First-principles data

tungsten [Pm$\bar{3}$n, No. 223], Nb at a substitutional site, most stable of the symmetry-inequivalent sites by r²SCAN -> Bader charge of Nb 0.90 e, magnetic moment of Nb 0 μB, relaxation volume 1.8 Å³, shortest Nb-W distance 2.54 Å
reaction Al(CH3)* → Al* + CH3* on Al/Cu-terminated η2-CuAl(001) (axes b < c < a) by r2SCAN+rVV10//rev-vdW-DF2 (remark: this method puts whole depositions too far uphill) -> reaction energy (each species adsorbed separately) -0.12 eV